ordered Cs1.5K0.5PbO3 (Pm, No. 6)
functional: PBE+D3
remark: doubtful: it includes the strain energy of another functional's geometry
excess enthalpy over a mechanical mixture of Cmcm Cs2PbO3 and Cmcm K2PbO3: 5.961 meV/atom

PbKCsO3 (P21/m, No. 11)
functional: MS2
remark: doubtful: it includes the strain energy of another functional's geometry
excess enthalpy over a mechanical mixture of Cmcm Cs2PbO3 and Cmcm K2PbO3: -21.21 meV/atom